DFT results

Mg_Zn–V_O pair at the 180° (21-30) DW in wurtzite-phase ZnO, an IDB* broken by a kink at every 2.5 cells, which steps forward by shifting these kinks along, carrying one defect of charge 0 on every 89 Å² of wall, placed at (0.333, 0.667, 0) and (-0.333, 0.333, 0) in the cell of the non-polar parent | PBEsol on r²SCAN+rVV10 geometries (remark: not checked against measurements) | ΔE<sub>barrier</sub> for the DW to pass the defect, overall, easier direction: 0.653 eV | E<sub>a</sub> for domain-wall motion past the defect (overall, hard direction): 0.653 eV | clean-wall barrier for an equal wall area: 0.482 eV